DFT results

When a C atom (bonded to 3 H and O) of intact adsorbed MeOH on hydroxylated m-HfO2(-111) with 2.3 terminal OH, 2.3 bridging OH and 2.3 H2O per nm² (coverage = 0.76/nm2) is calculated with HSE06 ΔSCF on r²SCAN+rVV10 geometries (remark: its lab check passed, but had no case like this), the core-level C 1s binding energy (from the vacuum level of the adsorbate-free surface, calibrated to one measured line) is 292.08 eV.
We ran r²SCAN ΔSCF on r²SCAN+rVV10 geometries on a C atom (in C10H10O3Y; bonded to H, 2 C and Y; C-C 1.40 Å, C-Y 2.64 Å) of the adsorbed product of the step O-Y(C5H5)2* + O3 → O-Y(C5H5)(C5H5O3)* (earlier: YCp3 binds at O-H and loses Cp as CpH) on α-cristobalite SiO2(101) with 4.9 Q³ silanols/nm² (coverage = 0.61/nm2) (remark: its lab check passed, but had no case like this; the product may have lower forms) and found that its core-level C 1s binding energy (from the vacuum level of the adsorbate-free surface, calibrated to one measured line) is 290.29 eV.